Calculated properties

Crystal  Space group  System  Method  Remark  Result
amorphous SiO2 with 4.1×10¹⁴ OH/cm²  -  full inhibitor layer of butylphosphonic acid (bound by BuPO3H2 + OH* → PC4H10O3* + H2O), 1.45 nm² surface unit cell, packing density 3.4 molecules/nm²  ωB97M-V//r2SCAN+rVV10  r2SCAN+rVV10 missed its lab check on layers' densities and losses; one patch of a glass that a learned potential made; the reference surface relaxed to a lower form; the slab has a lower form  total reaction energy of the layer divided by its number of molecules -0.80 eV; reaction energy for refilling the vacancy left by the most weakly bound molecule -0.82 eV
the reactant complex of the gas-phase abstraction Rh(MeCp)(chd) + H → Rh(cyclo[C(CH2)CHCHCHCH])(chd) + H2  -  doublet; chd: 1,3-cyclohexadiene  ωB97X-D3(BJ)  -  distance between the C and H atoms whose bond is broken in the reaction 1.10 Å; Mayer bond order (MBO) of the C–H bond cleaved during the reaction 0.96; hydrogen–hydrogen distance for the bond formed by the reaction 3.08 Å; Mayer bond index for the H-H bond formed by the reaction 0.00
amorphous HfO2 with 6.7×10¹⁴ OH/cm²  -  pentanenitrile adsorbed, A = 1.19 nm², P = 10 Pa  transition-state theory on rev-vdW-DF2//r2SCAN+rVV10  not checked against measurements; one patch of a glass that a learned potential made  log10 θ_eq of the intact molecule at 250 °C, neglecting reactions -5.1
freestanding rutile-type TiO2 (P42/mnm) nanosheet with (100) faces and a thickness of 8 cation layers  -  clean surface  one-shot HSE06 on r2SCAN+rVV10 orbitals and geometries  not checked against measurements  surface energy γ (mean of both faces) 0.76 J m⁻²
neutral Ne atom interacting with a neutral Kr atom in vacuum  -  lowest-energy state found, with respect to the isolated atoms  scalar-relativistic LDA  the same calculation in r2SCAN missed its lab check on noble gases' repulsion below 80 eV  interaction energy ΔE_int at 1.6 Å 8.149 eV; interaction energy ΔE_int at 1.8 Å 3.923 eV; interaction energy ΔE_int at 2 Å 1.790 eV; interaction energy ΔE_int at 2.2 Å 0.765 eV; interaction energy ΔE_int at 2.4 Å 0.293 eV; interaction energy ΔE_int at 2.6 Å 0.088 eV
neutral F atom interacting with a neutral Y atom in vacuum  -  different orbitals for different spins, lowest state found  scalar-relativistic CCSD(T)  unlike r2SCAN's  N_α − N_β at R = 0.7 Å 2; N_α − N_β at R = 1 Å 0.00
silicon (amorphous, hydrogenated, 10 at.% H, cell formula H12Si108)  -  one CH4 molecule, bottleneck of one simulation box, all-Si ring of size 16, nearest atom of the unperturbed glass 1.46 Å from the center, minimum guest–host separation r(H···H) = 1.82 Å  r2SCAN+rVV10  not checked against measurements; a learned potential made the glass  permeation barrier (highest point on the lowest-barrier path through the glass, relative to the free gas) 2.15 eV; overall diffusion barrier along the optimal minimum-energy path (MEP) through the glass, referenced to the lowest-energy site 1.92 eV; ZPE correction to the permeation barrier 0.12 eV
p(2×1)-O/Mo(110) (0.5 ML, threefold hollow)  -  surface Mo atom (bonded to 2 O and 10 Mo, and to O of the adsorbate; 1.1 Å below the adsorbate-free surface's top heavy atom) beside reacted Si(OEt)4 (split into C6H15O3Si (on Mo and O) and C2H5O (on Mo)), areal coverage of 0.89 per square nanometer  RPBE ΔSCF on r2SCAN+rVV10 geometries  its lab check passed, but had no case like this; other products may be lower  binding energy E_b of the molybdenum 3d5/2 level with respect to the Fermi energy after calibration to one experimental line 228.35 eV; Mo 3d5/2 CLS relative to the substrate component 0.46 eV
a free-standing (101) film of 7 cation layers cut from monoclinic (P21/c) Hf0.5Zr0.5O2  -  Hf and Zr in alternate planes, bare  one-shot HSE06 on r2SCAN+rVV10 orbitals and geometries  not checked against measurements; the k-mesh can miss a band edge  average bulk-based EA of the two surfaces 1.57 eV
monoclinic (P21/c) HfO2 with Y on 6.25% of the cation sites and compensating vacancies on 1.56% of the O sites  -  clamped to the polar phase's (001) plane at 0% biaxial strain, in its own lowest orientation, one quasi-random Hf30Y2O63 cell  r2SCAN+rVV10  -  mean Z* of Y 3.92 e; mean Z* of Hf 5.10 e; mean Z* of O -2.55 e
free-standing (0001) film of 12 cation layers cut from layered hexagonal (P63/mmc) AlN  -  Miller indices referred to a 3.3 × 3.3 × 4.1 Å cell, clean surface  HSE06 on r2SCAN+rVV10 geometries  this method missed its lab check; the k-mesh can miss a band edge  ionisation energy I from bulk E_v (mean of top and bottom faces) 5.47 eV
first intermediate in the aqueous cleavage of the Ge-Si bond of Ge(SiH3)(OH)2-SiH3 (a cluster model of SiGe) by water (helped by NH3)  -  3 further explicit waters, etchant at 1 mol/L, associative path; at this point: adduct  ωB97M-V/SMD//B3LYP-D4  -  Wiberg bond order between the central Ge and the leaving Si 0.93; IAO atomic charge at the Ge centre 0.87 e; IAO-derived partial atomic charge on the Si being displaced 0.39 e
bare W(110) surface  -  reaction [C2H5O]* + HfCp(NMe2)3 → NMe2* + [C2H5O]Hf(C5H5)(NMe2)2 (HfCp(NMe2)3 = (cyclopentadienyl)tris(dimethylamido)hafnium) at a full inhibitor layer of ethanol (bound by EtOH → C2H5O* + ½ H2; 6.7 per nm²), less one molecule per cell,, A = 1.48 nm², P = 10 Pa  transition-state theory on rev-vdW-DF2//r2SCAN+rVV10  not checked against measurements; a structure isn't fully relaxed; from a constrained structure, not a true saddle; its electronic state is in doubt; the final products' energy is unknown; the reference layer relaxed to a lower form; with estimated vibrations  log10 of the net turnover frequency in s⁻¹ at 150 °C, neglecting competing reactions -48.4; log10 of the net turnover frequency in s⁻¹ at 250 °C, neglecting competing reactions -40.5; log10 of the net turnover frequency in s⁻¹ at 350 °C, neglecting competing reactions -35.1
zinc-blende AlAs  F-43m  Zn on Al's site, charge -1, no free-carrier scattering, 1e20 defects/cm³  r2SCAN + T-matrix and Boltzmann transport  this method missed its lab check on dopants that give free carriers; the defect's scattering is probably a little low  phonon thermal conductivity degradation (T = 300 K) 51 %; excess thermal resistivity at 300 K 10 m K/kW
rutile TiO2  -  (001) film strained 50% of the way to the lattice of RhO2, space group P42/mnm, the ideal rutile cell's axes a ≤ b  PBEsol on r2SCAN+rVV10 geometries  this method missed its lab check  electronic contribution to the permittivity along a 7.53; ε^∞_bb 7.53; high-frequency dielectric constant along c 8.76
a-Al2O3 with OH coverage of 7.2 nm⁻²  -  reacted HI (split into I (with no bond to the surface) and H (on O)), areal coverage of 0.90 per square nanometer  r2SCAN on r2SCAN+rVV10 geometries  one small patch, and a learned potential made the glass; the surface is metastable, as it has a lower form; other products may be lower  vacuum-level shift upon adsorption (vs. the adsorbate-free surface) 0.22 eV
polar orthorhombic (Pca21) ZrO2 with Ce on 12.5% of the cation sites, with the dopants filling adjacent cation planes in turn, normal to the polar phase's c axis  -  stress-free, Zr28Ce4O64 cell  DFT-r2SCAN  -  lattice parameter a 5.322 Å; b-axis lattice constant 5.128 Å; lattice constant c 5.152 Å
3C-SiC  #216  Cu on the Si site (CuSi), minimum-energy configuration at every charge state  DFT-HSE06  the spin is unsure; not checked against measurements  charge-state transition level (1+/0) referenced to the VBM 0.18 eV; dε(+1/0)/dP, referenced to the VBM 3 meV/GPa; pressure coefficient of E_C − ε(+1/0) -5 meV/GPa
gas-phase reaction CH3CHCCCH2 → CH2CCCCH2 + H2  -  -  r2SCAN-D4//PBE0-D3(BJ)  not checked against measurements  reaction enthalpy at 298 K 147.7 kJ mol⁻¹
Mo(110) under a methylated silica monolayer that faces it with 4 methyl groups per Si8O12 cell  -  model low-k dielectric  r2SCAN+rVV10  not checked against measurements; an idealized interface  W_ad 0.198 J m⁻²
amorphous InGaO_x (In/Ga = 2/1)  -  O atom (bonded to 2 In and 1 Ga; 3.33 Å from the defect) (the higher in coupling of 2 such) at an O vacancy holding two H (charge +2; as one H on metal and a hydroxyl; the missing O was bonded to 3 In and 1 Ga; nearest metals In at 2.1 Å, Ga at 2.1 Å, In at 2.4 Å, In at 2.6 Å and In at 3.3 Å)  DFT-r2SCAN  such values missed their lab check; a learned potential made the glass  electric quadrupole coupling constant C_Q of the O-17 nucleus 5.50 MHz; asymmetry parameter of the nuclear quadrupole interaction 0.26
CF3C + O channel of gas-phase CF3CO dissociation  -  parent molecule: trifluoroacetyl radical  ωB97M-V//ωB97X-D3(BJ)  not checked against measurements  dissociation energy at 0 K 8.06 eV
the gas-phase dissociative electron attachment e⁻ + GeH2(NH2) → GeH(NH2) + H⁻  -  -  r2SCAN-D4//ωB97X-D3(BJ)  not checked against measurements  thermochemical threshold at 0 K 1.15 eV
unsupported 8-cation-layer ZrO2 (-101) slab cleaved from the monoclinic P21/c phase  -  surface substitution 3 O → 2 N, coverage 1 per 35 Å² on each side  r2SCAN+rVV10  not checked against measurements; the k-mesh can miss a band edge  average bulk-based EA of the two surfaces 2.77 eV
Si0.5Ge0.5(001) 2×1 surface under H coverage  -  reaction H* + H* → H2(g) (recombinative desorption) at neighbouring atoms of two dimers in one row (Si-H and Si-H), surface supercell of 2.46 nm²  transition-state theory on rev-vdW-DF2//r2SCAN+rVV10  r2SCAN+rVV10 missed its lab check on barriers; one random arrangement of the alloy  log10(k/s⁻¹) at 400 °C -1.3; log10(k/s⁻¹) at 600 °C 2.3; log10(k/s⁻¹) at 800 °C 4.5; log10(k/s⁻¹) at 1000 °C 6.1
the gas-phase oxidative addition RhCl(CO) + H2 → RhH2Cl(CO)  -  -  PW6B95-D3(BJ)//ωB97X-D3(BJ)  the same calculation in ωB97M-V missed its lab check on activation energies  activation enthalpy ΔH‡ at 298 K for the triplet pathway from isolated reactants 119.9 kJ mol⁻¹
the gas-phase dissociation In(NH2)2 → In(NH2) + NH2  -  -  PBE0-D3(BJ)//ωB97X-D3(BJ)  not checked against measurements  dissociation energy at 0 K 1.21 eV
OH⁺ formation by elimination of neutral WF5 from gas-phase WF5(OH)⁺  -  -  ωB97M-V//ωB97X-D3(BJ)  not checked against measurements  fragmentation energy at 0 K 5.05 eV
interstitial O at an asymmetric Σ75 (3 -4 0)/(2 -11 10) GB in fcc Ir, 52.2°  -  site 2 of 132, sorted from most to least stable with an ML potential, 0.9 solute atoms nm⁻²  r2SCAN + Landauer transport  this method missed its lab check on pure metals' clean boundaries  solute contribution to the specific grain boundary resistance 0.010 fΩ m²; areal resistance 0.597 fΩ m²; mean electron reflection probability for incidence from the (3 -4 0) grain 55.1 %; mean electron reflection probability for incidence from the (2 -11 10) grain 54.4 %; areal Landauer conductance 0.9166 ×10¹⁵ S/m²
Si3N4 on (001) silicon  -  Si atom (bonded to 3 Si at 2.43 to 2.50 Å; 2.5 Å from the defect's centre; 2.0 Å into the Si from the interface) at a Si vacancy with added 2 H (charge -1; spin moment 1 μB; 4.3 Å into the Si from the interface) in a stack  r2SCAN ΔSCF on HSE06 geometries  atoms' shifts narrowly missed their lab check; one small model of the interface; the mean of any spin-split line; the frozen core made Si's shifts 12% too large in test molecules  ΔE_B(Si 2p) referenced to the mean E_B inside the Si without the defect -0.58 eV
amorphous Si3N4 film surface with NH2 and NH site densities of 4.3 and 4.3 nm⁻², respectively  -  reaction N-H* + Hf(OiPr)4 → N-Hf(OiPr)3* + iPrOH (Hf(OiPr)4 = tetraisopropoxohafnium) at a full inhibitor layer of acetylacetone (enol) (bound by Hacac + NH2* → C5H7O2* + NH3; 3.4 per nm²), supercell area of 1.16 nm²  ωB97M-V//r2SCAN+rVV10  not checked against measurements; crowded by its periodic images; from a constrained structure, not a true saddle; its edge-sharing tetrahedra may be unusually reactive; one patch of a glass that a learned potential made; the slab has a lower form  barrier height measured from the adsorbed state 5.35 eV
amorphous InGaZnO4 (a-InGaZnO4)  -  O atom (bonded to 2 In, 1 Ga and 1 Zn; 2.82 Å from the defect) at an O vacancy holding two H (charge 0; as two H on metals; the missing O was bonded to 2 In and 1 Zn; nearest metals In at 2.0 Å, In at 2.4 Å, Zn at 3.2 Å, Ga at 3.3 Å and Ga at 3.6 Å)  LAK on r2SCAN geometries  such values missed their lab check; a learned potential made the glass  electric quadrupole coupling constant C_Q of the O-17 nucleus 1.82 MHz